## YFe3Si2 (P6/mmm), (10-11) surface
DFT (r2SCAN) results
surface formation energy: 2.08 J/m²

## trigonal ScFeOs2Al2 (01-11) (P-3m1, No. 164)
DFT (r2SCAN) results
surface formation energy: 2.12 J/m²

## CuPb2Bi2 (P4bm), (112) surface
DFT (r2SCAN) results
remark: perhaps lowered by a distortion
surface formation energy: 0.35 J/m²

## monoclinic CaGa2O4 (11-1)
DFT (r2SCAN) results
surface formation energy: 1.22 J/m²

## cubic Mo6Ni16Si7 (111) (Fm-3m, No. 225), NSP calculation
DFT (r2SCAN) results
surface formation energy: 2.30 J/m²

## orthorhombic BaSrGe3 (010) (Cmcm, No. 63)
DFT (r2SCAN) results
surface formation energy: 0.44 J/m²

## cubic Sc7HfAg4Ga4 (111) (P-43m, No. 215)
DFT (r2SCAN) results
surface formation energy: 1.44 J/m²

## monoclinic Ba5SrMg2Si4O16 (101) (C2/m, No. 12), different surface termination
DFT (r2SCAN) results
remark: may be polar
surface formation energy: 1.65 J/m²

## monoclinic NbSbO5 (111) (Cc, No. 9)
r²SCAN+rVV10 results
remark: may be polar
surface formation energy: 1.46 J/m²

## rhombohedral CsRb2Bi2Nb3O12 (0001) (R-3m, No. 166)
DFT (r2SCAN) results
remark: may be polar
surface formation energy: 0.22 J/m²

## hexagonal CsMgI3 (11-20) (P63/mmc, No. 194)
r²SCAN+rVV10 results
surface formation energy: 0.20 J/m²

## tetragonal TlBa6Lu2Ta3O18 (110) (I4/m, No. 87)
DFT (r2SCAN) results
surface formation energy: 1.14 J/m²

## Ti2Os4SnSi (P4/mmm), (100) surface
DFT (r2SCAN) results
surface formation energy: 2.47 J/m²

## monoclinic Ti2Ir3Al (310) (C2/m, No. 12)
DFT (r2SCAN) results
surface formation energy: 1.93 J/m²

## rhombohedral ScZrNbAl3 (01-12) (R3m, No. 160)
DFT (r2SCAN) results
surface formation energy: 1.88 J/m²

## orthorhombic Cs2CrO4 (111) (Pnma, No. 62), NSP calculation
r²SCAN+U results
surface formation energy: 0.26 J/m²

## Sc2WAl3 (R-3m), (10-11) surface
DFT (r2SCAN) results
surface formation energy: 1.82 J/m²

## hexagonal Na3Be2ZnP3 (30-32) (P-62m, No. 189)
DFT (r2SCAN) results
surface formation energy: 0.72 J/m²

## orthorhombic Rb2BeSe2 (010) (Ibam, No. 72)
r²SCAN+rVV10 results
surface formation energy: 0.24 J/m²

## rhombohedral Zn2AuInS4 (10-14) (R-3m, No. 166)
DFT (r2SCAN) results
surface formation energy: 0.48 J/m²

## orthorhombic TiTa2WP4 (111) (Pmm2, No. 25)
DFT (r2SCAN) results
surface formation energy: 2.23 J/m²

## monoclinic HfSe3 (102) (P21/m, No. 11)
r²SCAN+rVV10 results
surface formation energy: 0.31 J/m²

## hexagonal VS (10-12) (P63/mmc, No. 194)
DFT (r2SCAN) results
surface formation energy: 1.23 J/m²

## Li8BaPt4 (I4/mmm), (310) surface
DFT (r2SCAN) results
surface formation energy: 0.78 J/m²